With r2SCAN, we obtain for a single H2O inserted into amorphous In-Ga-Zn oxide (1:1:4 cation ratio) as an intact molecule or an OH pair (mean over sites beside voids) (remark: a learned potential made the glass; not checked against measurements, and a related check on crystals missed) a ΔE(molecule → 2 OH) of -0.52 eV.
Calculations on a Zr atom (bonded to 3 N and 5 C) of intact adsorbed ZrCp(NMe2)3 on am-Al<sub>2</sub>O<sub>3</sub> with a surface OH concentration of 7.2 per nm² (coverage 0.45 per nm²) with HSE06 ΔSCF on r2SCAN+rVV10 geometries (remark: not checked against measurements; one small patch, and a learned potential made the glass; the surface is metastable, as it has a lower form; at best metastable, as a reacted form is lower; a bond of the surface opens; less sure for a transition metal in a compound) yield a Zr 3d5/2 chemical shift relative to Zr bonded to 3 N and 5 C in gaseous cyclopentadienyltris(dimethylamido)zirconium of 0.93 eV.
With harmonic transition-state theory on r2SCAN+rVV10//rev-vdW-DF2, we obtain for the reaction SiH3CH3* → SiH2CH3* + H* on Si-terminated PtSi(011) (axes b < a < c) precovered with 3.8 CH3 per nm² (1.58 nm² cell) (remark: the same calculation in rev-vdW-DF2 missed its lab check on clean surfaces' barriers) a log10 k<sub>fwd</sub> (s⁻¹) at 200 °C of 7.9, a log10 k<sub>fwd</sub> (s⁻¹) at 300 °C of 8.5, a log10 k<sub>fwd</sub> (s⁻¹) at 400 °C of 9.0, a log₁₀(k_−1/s⁻¹), reverse step, per site with θ = 1 for each reacting adsorbate, T = 300 °C of -3.9 and a log10 of the reactive sticking coefficient at 300 °C, neglecting site blocking by the layer of -3.6.
With r2SCAN, we obtain for an O atom (bonded to 2 In and 2 Zn; 3.88 Å from the defect) at interstitial H (charge +1; as a hydroxyl; nearest metals In at 2.6 Å, Ga at 2.6 Å, In at 2.7 Å, In at 3.1 Å and In at 3.2 Å) in amorphous mixed oxide of indium, gallium and zinc in the atomic proportions 2:1:3 (remark: not checked against measurements; a learned potential made the glass; includes a lasting rearrangement of the glass; without the cell's charged background, about 0.2 eV higher per unit of positive charge; with the core hole its sign may differ) an initial-state oxygen 1s core-electron binding energy minus its mean value in the film without defects of 0.17 eV and an initial-state oxygen 1s core-electron binding energy minus that of the same atom without the defect of 0.01 eV.
With r2SCAN+rVV10, we obtain for the point defect Cu<sub>Sb</sub> in orthorhombic Sb<sub>2</sub>Se<sub>3</sub> (Pnma, No. 62) (on the 4c site with 5 Se neighbours at a mean 2.84 Å) (remark: this charge state isn't settled) a nearest-neighbor Cu-Se distance (charge state +2) of 2.41 Å, a Cu off-site displacement, q = +2 of 1.77 Å, a nearest-neighbor Cu-Se distance (charge state -1) of 2.38 Å, a Cu off-site displacement, q = -1 of 0.72 Å, a nearest-neighbor Cu-Se distance (charge state -2) of 2.33 Å and a Cu off-site displacement, q = -2 of 1.19 Å.
Calculations on the protonolysis channel of the gas-phase IrF<sub>6</sub> + CH<sub>3</sub>C(O)OH reaction leading to Ir(CH<sub>3</sub>C(O)O)F<sub>5</sub> + HF with ωB97M-V//ωB97X-D3(BJ) (remark: this method missed its lab check on activation energies; strong spin-orbit coupling is left out) yield an enthalpy of activation at 298 K relative to the separated reactants on the quartet path of 102.8 kJ mol⁻¹.
Calculations on sodium interstitial in amorphous W<sub>39</sub>Si<sub>23</sub>N<sub>38</sub> (relaxed from the largest voids, mean over sites) with r2SCAN (remark: a learned potential made the glass) yield a Q<sub>B</sub>(Na) at the TS of the lowest-E<sub>a</sub> hop of 0.81 e, an atoms-in-molecules (AIM) volume of Na at the saddle of the easiest diffusion jump of 7.0 Å^3, a magnetic moment of Na at the saddle point of the jump with the lowest migration barrier of 0 μ_B and a distance from Na to its nearest atom at the easiest hop's saddle of 2.16 Å.
Calculations on (001)-oriented tetragonal P4mm BaTiO<sub>3</sub> sandwiched between a SrO-terminated SrRuO<sub>3</sub>(001) bottom electrode and a SrO-terminated SrMoO<sub>3</sub>(001) top electrode, electrodes shorted (17 cation planes thick, ending in TiO2, cubic perovskite SrRuO3 and cubic perovskite SrMoO3 strained to fit the film, abrupt single-domain model, polarized away from the top interface, reached by spontaneous reversal from the opposite polarity) with HSE06 band edges on the r2SCAN+rVV10 line-up (remark: this method missed its lab check; sensitive to the k-mesh; sensitive to spin; a band edge is near the Fermi level in r2SCAN+rVV10, so carriers may spill into the film) yield an electron injection barrier at the electrode from which the polarization points away of 0.76 eV, a Φ<sub>n</sub> (P pointing toward the interface) of 0.58 eV, a hole Schottky barrier height with polarization pointing away from the interface of 2.57 eV and a hole barrier height for polarization directed toward the interface of 2.75 eV.
Calculations on the N<sub>O</sub>-Zn<sub>Sn</sub> complex in rutile SnO<sub>2</sub> (charge -2, spin 1/2, about C2v symmetry, nucleus: Zn with 1 N at 2.06 Å and 5 O at 2.06 to 2.14 Å, part of the defect, 2.06 Å from the atom with the most spin) with DD-PBE0 on HSE06 geometries yield a local spin population from Voronoi analysis of 0.001 electrons.
With RPBE//r2SCAN+rVV10, we obtain for the reaction H(surface) + 1/2 Cl2(g) → Cl(surface) + 1/2 H2(g) on diamond(100)-(2×1), with one H on each dimer atom, after replacing 4.0 H per nm² by Cl (1.01 nm² cell) (remark: r2SCAN+rVV10 missed its lab check on metals) an average ΔE of reaction over the coverage range from zero to the present coverage of 0.07 eV.
With binary-encounter-Bethe (BEB) theory on Hartree-Fock orbitals with an ωB97M-V threshold, we obtain for gaseous Al(acac)2 (name: bis(acetylacetonato)aluminium) (remark: this method missed its lab check) a maximum total electron ionization cross section σ<sub>max</sub> of 30.1 Å².
Calculations on Pd<sub>2</sub>Si (P-62m, No. 189) (Fe2P-type structure, in shear on (11-20) along [0001], other stresses relaxed) with RPBE (remark: not checked against measurements) yield a critical engineering shear strain at the stress peak of 16.6 %.
Calculations on Cl migration by the interstitial mechanism in VN (P-6m2) (at rest Cl takes a site of N and pushes that atom out) with PBEsol on rescaled r2SCAN geometries (remark: not checked against measurements; the lowest interstitial has a host atom off its site, which may take a high barrier to reach; in the undisturbed crystal it would dissolve less, bind to vacancies much more strongly and perhaps move faster; the small cell strains the interstitial, raising its energy; the small cell strains the saddle, raising its energy; a lower path may have been missed) yield a migration energy E<sub>m</sub> along [001] excluding zero-point energy of 4.98 eV and a diffusion barrier along [001] with r2SCAN zero-point correction of 4.98 eV.
With r2SCAN+rVV10 on rescaled rev-vdW-DF2 geometries, we obtain for one niobium atom incorporated on the cobalt sublattice of CoSi at 3.0 Å below the Co/Si-terminated (100) face (remark: the same calculation in rev-vdW-DF2 missed its lab check on pure metals; the slab may have a lower magnetic state) a segregation energy relative to the equivalent site 4.3 Å below the surface (negative if this site is favored) of -0.75 eV.
Calculations on the point defect Li<sub>Al</sub> in OsAl (Pm-3m, No. 221) (rich limits set by the pure elements or spontaneous vacancies, ignoring other compounds) with r2SCAN (remark: not checked against measurements) yield a solution energy of Li under Os-rich conditions, relative to bulk Li of 1.56 eV and a solution energy of Li under Al-rich conditions, relative to bulk Li of 2.45 eV.
Calculations on the reaction P-O + CH3OH → P-OCH3 + H-O of one molecule with one P-O bond in Si<sub>28</sub>B<sub>6</sub>P<sub>4</sub>O<sub>75</sub> model of BPSG with three B and two P for every 14 Si (at one 1.59 Å bond picked as typical, with the attacked P bonded to 4 O, and the leaving O to 1 P and 1 Si at an angle of 129° to the bond) with r2SCAN+rVV10 (remark: the glass is a bond-switching model) yield a ZPE(pre-reaction complex) − ZPE(free molecule) − ZPE(empty glass) of 0.10 eV and a ZPE correction to ΔE<sub>rxn</sub> (relative to the separated gas molecule and glass) of 0.08 eV.